Simulation summary

According to DFT (r2SCAN), the (001) surface of GdLuO3 (space group Pnma) (ending in 2 O over O, from the bulk band edges) has a CBM depth below vacuum of 1.23 eV.
At the r2SCAN+rVV10 level, the (010) surface of C16H12MnN2O4 (space group P-1) (ending in half a plane of H over half a plane of H and C) shows an E_surf of 0.13 J/m^2.
According to DFT (r2SCAN), ZnSnAsP(101) surface (space group I2_12_12_1, no. 24) (terminated by half a plane of P, with Zn beneath, from the bulk band edges) has an ionisation energy of 4.91 eV.
At the hybrid DFT (HSE06) level, the (11-1) surface of Cu2InGaTe2Se2 (space group C2) (ending in Cu over Te, from the bulk band edges) shows an ionisation energy of 5.22 eV.